DFT results

Within r²SCAN with HSE06 band edges, Cr_Ge in HgAg2GeS4 (I-42m) (in the growth that favours it most) is found to have a formation energy with Fermi level in mid gap of 1.08 eV. Within r²SCAN+U, monoclinic NbFeO4 (010) (P2/c) (top layer 2 O, then Fe) is found to have an outer atoms move out from slab middle (O) of 0.00 Å. The (103) face of GdAu2Si2 (gadolinium gold silicide) (I4/mmm) (top layer Au, then Si) was studied in r²SCAN, where its surface energy equals 0.90 J/m2. The (0001) face of Ca2MnPt3 intermetallic (R-3m) (top layer a half-occupied layer of Mn, then Ca) was studied in r²SCAN, where its work function equals 2.70 eV.